At the DFT-PBEsol level, Sc2In2GaN5 (R3m, no. 160) shows a cell parameter a of 3.187 Å, a lattice constant c of 38.71 Å, a density ρ of 6.719 g/cc, a nearest-neighbor distance averaged over all atoms of 2.231 Å, a smallest first-neighbour distance of indium of 2.290 Å and a largest In–ligand distance in the first coordination shell of 2.315 Å.
At the DFT (LDA) level, Fe3Co2Ni (P4/mmm, no. 123) (uniaxially strained by +1% along [001]) shows a cell parameter a of 2.797 Å, a lattice constant c of 8.113 Å, a density ρ of 9.004 g/cc, a nearest-neighbor distance averaged over all atoms of 2.390 Å, a smallest first-neighbour distance of iron of 2.385 Å and a largest Fe–ligand distance in the first coordination shell of 2.797 Å.
According to DFT-PBEsol, Ge7C (C2/m) (+1.5% biaxial strain in the (001) plane) has a cell parameter a of 12.73 Å, a b of 7.756 Å, a lattice constant c of 9.079 Å, a density ρ of 5.332 g/cc, a nearest-neighbor distance averaged over all atoms of 2.191 Å and a smallest first-neighbour distance of carbon of 2.044 Å.
At the DFT-PBE level, Cu5CoSn2 (Pmm2, no. 25) (at p = 10 GPa) shows a cell parameter a of 4.242 Å, a b of 5.269 Å, a lattice constant c of 4.737 Å, a density ρ of 9.632 g/cc, a nearest-neighbor distance averaged over all atoms of 2.565 Å and a smallest first-neighbour distance of copper of 2.541 Å.